2H-MoSe$_{2}$, germanium replacing molybdenum; DD-RSH-CAM; shortest Ge–Se bond length, q = -1 2.51 Å; Δr(Ge) from the lattice site, q = -1 0.08 Å; shortest Ge–Se bond length, q = -2 2.52 Å; Δr(Ge) from the lattice site, q = -2 0.07 Å
As$_{2}$Se$_{3}$ (C2/m, #12), germanium replacing arsenic, on the 4i site with 6 Se neighbours at a mean 2.68 Å; HSE06; shortest Ge–Se bond length, q = +1 2.36 Å; Δr(Ge) from the lattice site, q = +1 0.83 Å; shortest Ge–Se bond length, q = -1 2.64 Å; Δr(Ge) from the lattice site, q = -1 0.08 Å
2H-WSe$_{2}$, germanium replacing tungsten; DD-RSH-CAM; shortest Ge–Se bond length, q = -2 2.52 Å; Δr(Ge) from the lattice site, q = -2 0.09 Å